Computed values

DFT (r2SCAN) predicts that one chlorine atom introduced into the amorphous Ti42C17N41 structure (averaged over structural models, ZPE neglected) (remark: not checked against measurements; a site's energy may be too low, if the glass itself settled; a most stable site has a host atom moved to another place, and a lower one may have been missed; a learned potential made the glass) has a solution energy per atom at the most stable site relative to Cl2 gas of -1.71 eV. DFT (PBEsol) predicts that cobalt metal (Co) (#194) (sheared along [0001] on (10-10), cell otherwise free to relax) has a μ_tot per 2-atom cell (shear strain γ = 10.5%) of 3.17 μ_B, a μ_tot per 2-atom cell (shear strain γ = 10.9%) of 3.18 μ_B, a μ_tot per 2-atom cell (shear strain γ = 11.4%) of 3.18 μ_B, a μ_tot per 2-atom cell (shear strain γ = 12.2%) of 3.2 μ_B and a μ_tot per 2-atom cell (shear strain γ = 14%) of 3.23 μ_B. DD-r²SCAN + one-dimensional multiphonon theory with HSE06 coupling predicts that the Si vacancy paired with substitutional P on the Si site in zinc-blende SiGe (#216) (atomically ordered alloy, net magnetization 1 μB/cell (q = -2), 0 μB/cell (q = -3)) (remark: the same atoms are lower as another defect; such values missed their lab check badly, and real capture can be far faster) has a direct non-radiative multiphonon capture cross-section for electrons at 300 K, defect initially in charge state -2 of 6e-19 cm². LAK ΔSCF on r²SCAN geometries predicts that an O atom (neighbours Ga at 1.82 Å (which has 4 O), Zn at 1.89 Å (3 O), Ga at 1.89 Å (4 O); 2.89 Å from the defect) at an O vacancy (charge +2; the missing O was bonded to 2 Ga and 2 Zn; nearest metals Ga at 1.9 Å, Zn at 2.2 Å, Zn at 2.3 Å, Ga at 3.3 Å and Zn at 3.6 Å) in Ga-Zn-O in the amorphous phase (Ga:Zn at. ratio 1:1) (remark: not checked against measurements; a learned potential made the glass; includes a lasting rearrangement of the glass; without the cell's charged background, about 0.2 eV higher per unit of positive charge) has a ΔBE(O 1s) relative to the O mean in the defect-free film of 0.52 eV. hybrid DFT (HSE06) predicts that C_Si near the 4H-SiC(11-20)/SiO2 interface (interface 1, 2.3 Å deep in SiC (4H polytype), site with C coordination number 4) (remark: one site in one model; shallow levels aren't counted) has a charge state stable throughout the bandgap of 4H-SiC of 0.00 e. r²SCAN on r²SCAN+rVV10 geometries gives an N atom (in C8H24N4Ta; bonded to 2 C and Ta; one of 4 alike) of the adsorbed product of the step O-H* + Ta(NMe2)5 → O-Ta(NMe2)4* + HNMe2 on Ge(100)-2×1 surface saturated with H–Ge–Ge–OH dimers, all oriented the same way within a row (coverage = 0.78/nm2) (remark: the product may have lower forms) a ground-state QTAIM charge of N of -1.26 e, a Bader charge on N in the core-hole state, including the charge of the hole of -1.19 e, an extra electrons in the adsorbate's Bader volumes with the core hole relative to the ground state (overestimate of charge transfer) of 0.13 and a CLS_max − CLS_min for N 1s over like atoms (initial state) of 0.38 eV. LAK on r²SCAN geometries predicts that β-phase Ga2O3 (C2/m) at a doping level of 1.6×10²¹ cm⁻³ (Mn substituting for 4.17% of the Ga atoms) (neutral dopant in a periodic supercell, site coordinated by 6 O, undoped r2SCAN lattice parameters, C_s site symmetry, without SOC) (remark: not checked against measurements) has a calculated band gap E_g of the undoped host of 3.243 eV. rev-vdW-DF2 gives Mo(NH3)P(PF3)4* → Mo(NH3)(PF3)4* + P* on the Mo/N-terminated β-Mo2N(001) surface a breaking Mo-P bond distance at the TS of 3.54 Å, a transition-state imaginary-mode wavenumber with immobile slab atoms, sign dropped of 36 cm-1, a net adsorbate charge at the transition state from Bader analysis of -1.35 e and an E_ZPE(TS) − E_ZPE(IS) of -0.02 eV. DD-PBE0 on r²SCAN geometries gives an extra Bi atom in amorphous La2O3 (charge 0, mean over cells' lowest sites) (remark: not checked against measurements; a learned potential made the glass; the glass settled further in some cells; this method may prefer other sites) a solution energy referenced to the isolated Bi atom of -1.50 eV. r²SCAN on HSE06 geometries predicts that substitutional Zn on the In site paired with substitutional Mg on the In site in c-diindium trioxide (charge -1, spin 1/2, on the In site with 6 O at a mean 2.18 Å and the In site with 6 O at a mean 2.19 Å, about C1 symmetry, nucleus: O with 4 In at 2.15 to 2.25 Å, 2.71 Å from the atom with the most spin) (remark: this charge is never the stable one; in a test radical the isotropic part was over 25% off the all-electron value) has a ¹⁷O A_iso of -11.2 MHz and an axial component of the ¹⁷O hyperfine tensor, (A∥ − A_iso)/2 of -12.5 MHz. DFT (LDA) predicts that Sc-doped, O-deficient tetragonal ZrO2 (P42/nmc) with Sc on 12.5% of cation sites and compensating vacancies on 3.12% of O sites (epitaxially strained to the (111) plane of the polar phase at 0% biaxial strain, in its own lowest-energy orientation, single Zr28Sc4O62 SQS) (remark: the same calculation in r2SCAN+rVV10 missed its lab check; the polar phase is strongly distorted) has a relative energy (polar Pca2_1 film = 0) of -26.3 meV per formula unit. rev-vdW-DF2 with HSE06 band edges predicts that substitutional Ca on the Cd site in cadmium(II) telluride (CdTe) (μ_i = μ_i(pure element) for every species) (remark: not checked against measurements) has a defect formation energy E^f for a mid-gap Fermi level of -1.70 eV and a ground-state defect charge for E_F − E_V = E_g/2 of 0.00 e. hybrid DFT (HSE06) predicts that substitutional Ti on the Zr site paired with substitutional F on the O site in monoclinic zirconium(IV) oxide (#14) (charge -1, spin 1, on the O site with 3 Zr at a mean 2.09 Å, about C1 symmetry, nucleus: O with 2 Zr at 1.99 to 2.07 Å and 1 Ti at 2.14 Å, 2.14 Å from the atom with the most spin) has a ¹⁷O A_iso of 3.66 MHz, an axial component of the ¹⁷O hyperfine tensor, (A∥ − A_iso)/2 of 0.38 MHz, a quadrupolar coupling constant χ of oxygen-17 of -0.59 MHz, an asymmetry parameter η of 0.79, a ∫(ρ↑ − ρ↓) dV over the atom's Voronoi cell of 0.038 electrons and a net s-electron spin within the atom's projector augmented-wave sphere of -0.001 electrons. rev-vdW-DF2 gives the reaction N2H4* → 2 NH2* on Ru(10-15) precovered with 2.4 Me-amd per nm² (1.69 nm² cell, Me-amd: N,N'-dimethylacetamidinate) (remark: not checked against measurements) a ΔE_rxn (species adsorbed separately) of -2.03 eV. DFT (r2SCAN) predicts that a Si dangling bond backed by two Si and one Ge near the interface of the HfO2/SiO2 stack on Si0.75Ge0.25(001) strained to Si (0.4 Å into the Si0.75Ge0.25 from interface 1, the upper (001) face of Si0.75Ge0.25 against SiO2, total charge 0, reaction: Si-H + H′2 → Si-H′ + HH′) (remark: one path at one site in one model; more than one step, with one saddle converged; the same calculation in HSE06 missed its lab check) has a ΔE_TS relative to a lone neutral passivated DB and H2 gas of 2.49 eV. HSE06 on r²SCAN geometries predicts that an excess Mg atom in non-crystalline Na2Si2O5 (q = 0, average of the lowest-energy sites of the cells) (remark: not checked against measurements; a learned potential made the glass) has a solution energy referenced to the isolated Mg atom of -1.44 eV.